DFT results

CO(ads) → C(ads) + O(ads) on Mo(110) covered with 6.2 Br atoms nm⁻², 1.12 nm² cell by harmonic transition-state theory on optB88-vdW//rev-vdW-DF2 (remark: the same calculation in rev-vdW-DF2 missed its lab check on clean surfaces' barriers; the barrier may be too high, as the path starts above the reactants' lowest state; any barrier to entering the layer is left out) => log10 of the reaction probability per collision from the gas (300 °C, if the layer doesn't block it) 0.0
conversion of adsorbed N2H4 to 2 NH2 adsorbates on acac/Ir(111) at a surface ligand density of 1.9 nm⁻², 1.61 nm² cell, acac: acetylacetonate by harmonic transition-state theory on RPBE//rev-vdW-DF2 (remark: any barrier to entering the layer is left out) => log10 of the reaction probability per collision from the gas (300 °C, if the layer doesn't block it) -0.9
the reaction Ru(acac)2(CO)2* → Ru(CH3C(O)CHC(CH2)O)(acac)(CO)2* + H* on Ru(10-15) precovered with 4.1 CH3 per nm², 1.69 nm² cell, acac: acetylacetonate by harmonic transition-state theory on optB88-vdW//rev-vdW-DF2 (remark: the same calculation in rev-vdW-DF2 missed its lab check on clean surfaces' barriers; any barrier to entering the layer is left out; may be too fast, as any rise to the separated fragments isn't counted) => log10 of the reaction probability per collision from the gas (300 °C, if the layer doesn't block it) 0.0
*RhCl(PF3)2 → *Rh(PF3)2 + *Cl over Rh(100) by harmonic transition-state theory on rev-vdW-DF2 (remark: this method missed its lab check on barriers; it probably has a faster way to split) => log10 of the reaction probability per collision from the gas (300 °C) 0.0